Calculated properties

the Ti4WGe3(101) surface (space group I4/mcm) (9.0 Å slab) was studied in HSE12s (remark: doubtful: it includes the strain energy of another functional's geometry), where its γ_surf equals 2.10 J m⁻².
the PdAu8(110) surface (space group I4/mmm) (18.2 Å slab) was studied in EAM (force field), where its γ_surf equals 1.04 J m⁻².
Within r2SCAN meta-GGA, the Cs2AgCuO4(010) surface (space group Amm2) (13.0 Å slab) is found to have a γ_surf of 0.21 J m⁻².
Within HSE06 hybrid DFT, the Cd3Hg2Se5(11-20) surface (space group R3m) (8.6 Å slab) is found to have a γ_surf of 0.24 J m⁻².
the TiNb(110) surface (space group P4/mmm) (7.2 Å slab) was studied in HSE06 hybrid DFT (remark: doubtful: it includes the strain energy of another functional's geometry), where its γ_surf equals 2.26 J m⁻².
the CaCu2Al(11-20) surface (space group R3m) (8.3 Å slab) was studied in r2SCAN meta-GGA, where its γ_surf equals 1.21 J m⁻².
Within HSE03, the Sc2CrC2(001) surface (space group C2/m) (16.5 Å slab) (remark: doubtful: it includes the strain energy of another functional's geometry) is found to have a γ_surf of 2.14 J m⁻².
Within r2SCAN+D3(BJ), the NbMo8(110) surface (space group I4/mmm) (6.7 Å slab) is found to have a γ_surf of 3.63 J m⁻².
Within HSE06 hybrid DFT, the (10-10) surface of NbMnAs (space group P-62m) (11.1 Å film) (remark: not the ground state; doubtful: it includes the strain energy of another functional's geometry) is found to have a γ_surf of 1.37 J m⁻².
The (110) surface of Ti3TaRu4 (space group P4/mmm) (8.7 Å film) was studied in HSE06 hybrid DFT (remark: doubtful: it includes the strain energy of another functional's geometry), where its γ_surf equals 2.78 J m⁻².
the Ru2RhAl3(110) surface (space group P4/mmm) (6.3 Å slab) was studied in WC (remark: doubtful: it includes the strain energy of another functional's geometry), where its γ_surf equals 2.56 J m⁻².
the CoPTe(110) surface (space group P2_1/c) (12.2 Å slab) was studied in OFR2 (remark: doubtful: it includes the strain energy of another functional's geometry), where its γ_surf equals 1.31 J m⁻².